With PBEsol, we obtain for Zn substituting for Au in Ag3AuSe2 (R32) (1 in 4) an electronic DOS in a window of about ±0.4 eV centered on the Fermi energy of 0.146 states/eV per atom.
Calculations on Ca3Mg2NbO6 (C2) with OFR2 yield an electronic DOS in a window of about ±0.4 eV centered on the Fermi energy of 0.428 states/eV per atom.
With r²SCAN, we obtain for a substitutional Zr impurity at the La site in Al6 La2 Zn3 (P31m) (1 in 6) an electronic DOS in a window of about ±0.4 eV centered on the Fermi energy of 0.252 states/eV per atom.
Calculations on Ca4 Co4 Ge1 N2 Si1 (C2/m) with r²SCAN yield an electronic DOS in a window of about ±0.4 eV centered on the Fermi energy of 0.498 states/eV per atom and an alloy formation enthalpy from the Immm parent compounds Ca₂Co₂GeN and Ca₂Co₂SiN of -0.301 meV per atom.
Calculations on a neutral Al antisite on the Si site in Al6 Co1 Si2 (P31m) (27-atom cell) with M06-SX yield an electronic DOS in a window of about ±0.4 eV centered on the Fermi energy of 0.177 states/eV per atom.
Calculations on the neutral O interstitial in Mo1 Pt2 (Cmcm) (36-atom cell) with r2SCAN+rVV10 yield an electronic DOS in a window of about ±0.4 eV centered on the Fermi energy of 0.552 states/eV per atom.
With MN15-L, we obtain for a substitutional Ga impurity at the Ir site in Al3 Ir1 (P6₃/mmc) (5.56% Ga) an electronic DOS in a window of about ±0.4 eV centered on the Fermi energy of 0.204 states/eV per atom.
With PBEsol+U, we obtain for a substitutional Cu impurity at the Cr site in Cr1 O2 Sn1 (P6₃/mmc) (1 in 8) (remark: doubtful: the run may have ended in a false, metastable or unconverged electronic or spin state) an electronic DOS in a window of about ±0.4 eV centered on the Fermi energy of 0.208 states/eV per atom, a spin polarization ratio near the Fermi energy of -1.20 % and a net spin magnetisation per cell of 20.94 μB.
Calculations on Nb1 Pt1 Se1 Sn2 Te7 (Pm) with SCAN yield an electronic DOS in a window of about ±0.4 eV centered on the Fermi energy of 0.453 states/eV per atom.
With AM05, we obtain for a substitutional Cr impurity at the Cu site in Al1 Cu2 Ti1 (Fm3̄m) (1 in 16) an electronic DOS in a window of about ±0.4 eV centered on the Fermi energy of 0.480 states/eV per atom.
With LDA, we obtain for a neutral Hf-on-Ru antisite in HfRuNiSi2 (I-4m2) (25-atom cell) an electronic DOS in a window of about ±0.4 eV centered on the Fermi energy of 0.498 states/eV per atom.
Calculations on a neutral In-on-Ag antisite in SrAg4In8 (C2/m) (26-atom cell) with r²SCAN yield an electronic DOS in a window of about ±0.4 eV centered on the Fermi energy of 0.327 states/eV per atom.
With r²SCAN, we obtain for a substitutional Mo impurity at the Os site in Gd1 Os2 Si2 (I4/mmm) (1 in 10) an electronic DOS in a window of about ±0.4 eV centered on the Fermi energy of 0.552 states/eV per atom, a spin polarization ratio near the Fermi energy of -5.19 %, a net spin magnetisation per cell of 35.63 μB and a largest local magnetic moment (spin contribution) of 7.128 μB.
With OFR2, we obtain for Ca20 Pb1 Sb11 (Amm2) an electronic DOS in a window of about ±0.4 eV centered on the Fermi energy of 0.270 states/eV per atom.
With PBEsol, we obtain for NbMnRuAl (F-43m) an electronic DOS in a window of about ±0.4 eV centered on the Fermi energy of 0.862 states/eV per atom, a spin polarization ratio near the Fermi energy of -57.71 % and a largest local magnetic moment (spin contribution) of 0.896 μB.
Calculations on HgMoIr2 (P4/mmm) with optB88-vdW yield an electronic DOS in a window of about ±0.4 eV centered on the Fermi energy of 0.617 states/eV per atom.
With r²SCAN, we obtain for Ca4MgSn3 (C2/c) an electronic DOS in a window of about ±0.4 eV centered on the Fermi energy of 0.613 states/eV per atom.
With BEEF-vdW, we obtain for PdNiAu2Sn4 (P2/m) an electronic DOS in a window of about ±0.4 eV centered on the Fermi energy of 0.416 states/eV per atom.
Calculations on a substitutional Ag impurity at the Rh site in Ca2 Pd1 Rh1 Sn4 (Amm2) (1 in 4) with PBEsol yield an electronic DOS in a window of about ±0.4 eV centered on the Fermi energy of 0.379 states/eV per atom.
With LDA, we obtain for a substitutional Zn impurity at the Si site (5-fold site) in Ni2 Si3 Zr1 (C2/m) (1 in 24) an electronic DOS in a window of about ±0.4 eV centered on the Fermi energy of 0.407 states/eV per atom.
With AM05, we obtain for a neutral C interstitial in Ba8SrPt4 (P-1) (26-atom cell) an electronic DOS in a window of about ±0.4 eV centered on the Fermi energy of 0.589 states/eV per atom.
With vdW-DF2, we obtain for a neutral S-site vacancy (next to 1 Hf and 2 V) in a sheet of Hf2 S4 Te2 V1 (27-atom cell) an electronic DOS in a window of about ±0.4 eV centered on the Fermi energy of 0.306 states/eV per atom, a spin polarization ratio near the Fermi energy of 57.87 %, a net spin magnetisation per cell of 6.184 μB and a largest local magnetic moment (spin contribution) of 2.028 μB.
With rev-vdW-DF2, we obtain for F5 Pd1 (C2/c) an electronic DOS in a window of about ±0.4 eV centered on the Fermi energy of 0.883 states/eV per atom.
Calculations on a substitutional Mo impurity at the Ta site in C15 TaCr₂ (12.5% Mo) with MS2 yield an electronic DOS in a window of about ±0.4 eV centered on the Fermi energy of 1.001 states/eV per atom.
With OFR2, we obtain for Cu2 Mg1 S4 Sb1 (I4̄2m) an electronic DOS in a window of about ±0.4 eV centered on the Fermi energy of 0.329 states/eV per atom.
Calculations on Al2 Ba6 In1 Sn3 (Cm) with r²SCAN yield an electronic DOS in a window of about ±0.4 eV centered on the Fermi energy of 0.614 states/eV per atom and an alloy formation enthalpy from the R3m parent compounds Ba₂SnAl and Ba₂SnIn of 0.613 meV per atom.
With r²SCAN, we obtain for B1 Fe6 Ga1 In1 (P6̄) an electronic DOS in a window of about ±0.4 eV centered on the Fermi energy of 0.491 states/eV per atom, a spin polarization ratio near the Fermi energy of -60.84 %, a largest local magnetic moment (spin contribution) of 2.763 μB, an orbital magnetic moment of the most magnetic element of 0.066 μB and an alloy formation enthalpy from the P6̄2m parent compounds Fe₆Ga₂B and Fe₆In₂B of 19.75 meV per atom.
With rMS-RPBEl, we obtain for Au1 C2 Si1 V4 (P6̄m2) an electronic DOS in a window of about ±0.4 eV centered on the Fermi energy of 0.679 states/eV per atom.
With HSE06, we obtain for Co1 Se2 Ti3 Zr3 (P6̄2m) an electronic DOS in a window of about ±0.4 eV centered on the Fermi energy of 0.496 states/eV per atom, a modulus of rigidity (Hill average) of 87.66 GPa, an isotropic Young's modulus in the Voigt–Reuss–Hill (VRH) scheme of 218.6 GPa, a single-crystal elastic constant C11 of 242.0 GPa, a single-crystal elastic constant C12 of 87.97 GPa and a single-crystal elastic constant C13 of 95.99 GPa.
With vdW-DF3-opt2, we obtain for a substitutional Hf impurity at the Y site in Ga1 Rh2 Si1 Y1 (P4/nmm) (1 in 8) an electronic DOS in a window of about ±0.4 eV centered on the Fermi energy of 0.472 states/eV per atom.
With TASK, we obtain for a substitutional Sb impurity at the Cr site in C1 Cr2 La1 Si2 (P4/mmm) (1 in 8) an electronic DOS in a window of about ±0.4 eV centered on the Fermi energy of 0.473 states/eV per atom, a spin polarization ratio near the Fermi energy of 27.98 %, a net spin magnetisation per cell of 13.68 μB and a largest local magnetic moment (spin contribution) of 2.596 μB.
Calculations on a neutral Ta antisite on the Pt site in Pt1 Ta4 (I4/m) (25-atom cell) with rVV10 yield an electronic DOS in a window of about ±0.4 eV centered on the Fermi energy of 0.785 states/eV per atom.